{"formula": "Sn–Ge–Zn–O glass (22.6 at.% Sn, 7.7 at.% Ge, 4.5 at.% Zn and 65.2 at.% O)", "xc": "r2SCAN+rVV10", "remark": "a learned potential made the glass", "harmonic heat capacity (100 K) [J/(g K)]": 0.172, "harmonic heat capacity (150 K) [J/(g K)]": 0.254, "harmonic heat capacity (200 K) [J/(g K)]": 0.319, "harmonic heat capacity (250 K) [J/(g K)]": 0.369, "harmonic heat capacity (300 K) [J/(g K)]": 0.406, "harmonic heat capacity (400 K) [J/(g K)]": 0.454}
{"formula": "Si–Al–Ca–O glass (21.5 at.% Si, 11.3 at.% Al, 3.6 at.% Ca and 63.6 at.% O)", "xc": "r2SCAN+rVV10", "remark": "a learned potential made the glass", "harmonic heat capacity (100 K) [J/(g K)]": 0.268, "harmonic heat capacity (150 K) [J/(g K)]": 0.423, "harmonic heat capacity (200 K) [J/(g K)]": 0.552, "harmonic heat capacity (250 K) [J/(g K)]": 0.659, "harmonic heat capacity (300 K) [J/(g K)]": 0.747, "harmonic heat capacity (400 K) [J/(g K)]": 0.879}
{"formula": "Hf–Ti–Al–Zr–O glass (24 at.% Hf, 4.7 at.% Ti, 3 at.% Al, 2 at.% Zr and 66.2 at.% O)", "xc": "r2SCAN+rVV10", "remark": "a learned potential made the glass", "harmonic heat capacity (500 K) [J/(g K)]": 0.377, "harmonic heat capacity (600 K) [J/(g K)]": 0.391}
{"formula": "CoY glass (atomic ratio Co:Y = 77:23)", "xc": "r2SCAN", "remark": "a learned potential made the glass", "harmonic heat capacity (500 K) [J/(g K)]": 0.371, "harmonic heat capacity (600 K) [J/(g K)]": 0.373}
{"formula": "GeO2 glass", "xc": "r2SCAN+rVV10", "remark": "a learned potential made the glass", "harmonic heat capacity (500 K) [J/(g K)]": 0.610, "harmonic heat capacity (600 K) [J/(g K)]": 0.637}
{"formula": "GeAsPSe glass (atomic ratio Ge:As:P:Se = 16:44:7:33)", "xc": "r2SCAN+rVV10", "remark": "a learned potential made the glass", "harmonic heat capacity (100 K) [J/(g K)]": 0.222, "harmonic heat capacity (150 K) [J/(g K)]": 0.273, "harmonic heat capacity (200 K) [J/(g K)]": 0.299, "harmonic heat capacity (250 K) [J/(g K)]": 0.313, "harmonic heat capacity (300 K) [J/(g K)]": 0.321, "harmonic heat capacity (400 K) [J/(g K)]": 0.330}
{"formula": "amorphous Hf51Zr29Y12Ti8 oxide", "xc": "r2SCAN+rVV10", "remark": "a learned potential made the glass", "harmonic heat capacity (100 K) [J/(g K)]": 0.138, "harmonic heat capacity (150 K) [J/(g K)]": 0.212, "harmonic heat capacity (200 K) [J/(g K)]": 0.269, "harmonic heat capacity (250 K) [J/(g K)]": 0.311, "harmonic heat capacity (300 K) [J/(g K)]": 0.342, "harmonic heat capacity (400 K) [J/(g K)]": 0.381}
{"formula": "Ta–Ge–Si–Nb–O glass (9.6 at.% Ta, 9.3 at.% Ge, 7.4 at.% Si, 4.6 at.% Nb and 69 at.% O)", "xc": "r2SCAN+rVV10", "remark": "a learned potential made the glass; the cells have voids", "harmonic heat capacity (500 K) [J/(g K)]": 0.508, "harmonic heat capacity (600 K) [J/(g K)]": 0.532}
{"formula": "glassy Co–Ta–Fe–B (41 at.% Co, 20 at.% Ta, 15 at.% Fe and 24 at.% B)", "xc": "r2SCAN", "remark": "a learned potential made the glass", "harmonic heat capacity (100 K) [J/(g K)]": 0.160, "harmonic heat capacity (150 K) [J/(g K)]": 0.220, "harmonic heat capacity (200 K) [J/(g K)]": 0.257, "harmonic heat capacity (250 K) [J/(g K)]": 0.281, "harmonic heat capacity (300 K) [J/(g K)]": 0.297, "harmonic heat capacity (400 K) [J/(g K)]": 0.317}
{"formula": "GeSbTe glass (atomic ratio Ge:Sb:Te = 29:20:51)", "xc": "r2SCAN+rVV10", "remark": "a learned potential made the glass", "harmonic heat capacity (500 K) [J/(g K)]": 0.223, "harmonic heat capacity (600 K) [J/(g K)]": 0.224}
{"formula": "SiCOH glass (atomic ratio Si:C:O:H = 15:51:5:29, density 2.197 g/cm³)", "xc": "r2SCAN+rVV10", "remark": "a learned potential made the glass", "harmonic heat capacity (100 K) [J/(g K)]": 0.215, "harmonic heat capacity (150 K) [J/(g K)]": 0.388, "harmonic heat capacity (200 K) [J/(g K)]": 0.556, "harmonic heat capacity (250 K) [J/(g K)]": 0.716, "harmonic heat capacity (300 K) [J/(g K)]": 0.864, "harmonic heat capacity (400 K) [J/(g K)]": 1.12}
{"formula": "amorphous Al61Ti29La10 oxide", "xc": "r2SCAN+rVV10", "remark": "a learned potential made the glass", "harmonic heat capacity (500 K) [J/(g K)]": 0.799, "harmonic heat capacity (600 K) [J/(g K)]": 0.835}
{"formula": "Ta–Zr–O glass (20.6 at.% Ta, 9.3 at.% Zr and 70.1 at.% O)", "xc": "r2SCAN+rVV10", "remark": "a learned potential made the glass", "harmonic heat capacity (100 K) [J/(g K)]": 0.137, "harmonic heat capacity (150 K) [J/(g K)]": 0.204, "harmonic heat capacity (200 K) [J/(g K)]": 0.256, "harmonic heat capacity (250 K) [J/(g K)]": 0.295, "harmonic heat capacity (300 K) [J/(g K)]": 0.325, "harmonic heat capacity (400 K) [J/(g K)]": 0.363}
{"formula": "Al–Ta–Hf–O glass (14.8 at.% Al, 13.1 at.% Ta, 5.7 at.% Hf and 66.4 at.% O)", "xc": "r2SCAN+rVV10", "remark": "a learned potential made the glass", "harmonic heat capacity (500 K) [J/(g K)]": 0.442, "harmonic heat capacity (600 K) [J/(g K)]": 0.461}
{"formula": "La–Mg–O glass (31.6 at.% La, 10.5 at.% Mg and 57.9 at.% O)", "xc": "r2SCAN+rVV10", "remark": "a learned potential made the glass", "harmonic heat capacity (500 K) [J/(g K)]": 0.418, "harmonic heat capacity (600 K) [J/(g K)]": 0.427}
{"formula": "W7Si2P glass", "xc": "r2SCAN", "remark": "a learned potential made the glass", "harmonic heat capacity (500 K) [J/(g K)]": 0.175, "harmonic heat capacity (600 K) [J/(g K)]": 0.177}
{"formula": "SiC1.5 glass (density 2.815 g/cm³)", "xc": "r2SCAN+rVV10", "remark": "a learned potential made the glass", "harmonic heat capacity (100 K) [J/(g K)]": 0.151, "harmonic heat capacity (150 K) [J/(g K)]": 0.322, "harmonic heat capacity (200 K) [J/(g K)]": 0.489, "harmonic heat capacity (250 K) [J/(g K)]": 0.636, "harmonic heat capacity (300 K) [J/(g K)]": 0.759, "harmonic heat capacity (400 K) [J/(g K)]": 0.938}
{"formula": "amorphous Ta51Ti49", "xc": "r2SCAN", "remark": "a learned potential made the glass; some cells are partly ordered", "harmonic heat capacity (100 K) [J/(g K)]": 0.146, "harmonic heat capacity (150 K) [J/(g K)]": 0.178, "harmonic heat capacity (200 K) [J/(g K)]": 0.192, "harmonic heat capacity (250 K) [J/(g K)]": 0.200, "harmonic heat capacity (300 K) [J/(g K)]": 0.205, "harmonic heat capacity (400 K) [J/(g K)]": 0.209}
{"formula": "AsSeS glass (atomic ratio As:Se:S = 22:49:29)", "xc": "r2SCAN+rVV10", "remark": "a learned potential made the glass", "harmonic heat capacity (500 K) [J/(g K)]": 0.376, "harmonic heat capacity (600 K) [J/(g K)]": 0.379}
{"formula": "Hf–Al–O–N glass (27.2 at.% Hf, 11.1 at.% Al, 43.2 at.% O and 18.5 at.% N)", "xc": "r2SCAN+rVV10", "remark": "a learned potential made the glass", "harmonic heat capacity (100 K) [J/(g K)]": 0.118, "harmonic heat capacity (150 K) [J/(g K)]": 0.178, "harmonic heat capacity (200 K) [J/(g K)]": 0.228, "harmonic heat capacity (250 K) [J/(g K)]": 0.267, "harmonic heat capacity (300 K) [J/(g K)]": 0.296, "harmonic heat capacity (400 K) [J/(g K)]": 0.335}
{"formula": "GeSiAsSe glass (atomic ratio Ge:Si:As:Se = 20:12:5:63)", "xc": "r2SCAN+rVV10", "remark": "a learned potential made the glass", "harmonic heat capacity (100 K) [J/(g K)]": 0.221, "harmonic heat capacity (150 K) [J/(g K)]": 0.270, "harmonic heat capacity (200 K) [J/(g K)]": 0.297, "harmonic heat capacity (250 K) [J/(g K)]": 0.313, "harmonic heat capacity (300 K) [J/(g K)]": 0.323, "harmonic heat capacity (400 K) [J/(g K)]": 0.334}
{"formula": "Si–Ge–Ca–O glass (19.9 at.% Si, 10.1 at.% Ge, 4.9 at.% Ca and 65 at.% O)", "xc": "r2SCAN+rVV10", "remark": "a learned potential made the glass", "harmonic heat capacity (100 K) [J/(g K)]": 0.253, "harmonic heat capacity (150 K) [J/(g K)]": 0.381, "harmonic heat capacity (200 K) [J/(g K)]": 0.484, "harmonic heat capacity (250 K) [J/(g K)]": 0.567, "harmonic heat capacity (300 K) [J/(g K)]": 0.636, "harmonic heat capacity (400 K) [J/(g K)]": 0.738}
{"formula": "Si–K–Mg–O glass (24.8 at.% Si, 12.2 at.% K, 3.7 at.% Mg and 59.3 at.% O)", "xc": "r2SCAN+rVV10", "remark": "a learned potential made the glass; the cells have voids", "harmonic heat capacity (100 K) [J/(g K)]": 0.328, "harmonic heat capacity (150 K) [J/(g K)]": 0.467, "harmonic heat capacity (200 K) [J/(g K)]": 0.578, "harmonic heat capacity (250 K) [J/(g K)]": 0.668, "harmonic heat capacity (300 K) [J/(g K)]": 0.742, "harmonic heat capacity (400 K) [J/(g K)]": 0.853}
{"formula": "SiSe glass (atomic ratio Si:Se = 27:73)", "xc": "r2SCAN+rVV10", "remark": "a learned potential made the glass", "harmonic heat capacity (100 K) [J/(g K)]": 0.224, "harmonic heat capacity (150 K) [J/(g K)]": 0.276, "harmonic heat capacity (200 K) [J/(g K)]": 0.309, "harmonic heat capacity (250 K) [J/(g K)]": 0.330, "harmonic heat capacity (300 K) [J/(g K)]": 0.343, "harmonic heat capacity (400 K) [J/(g K)]": 0.359}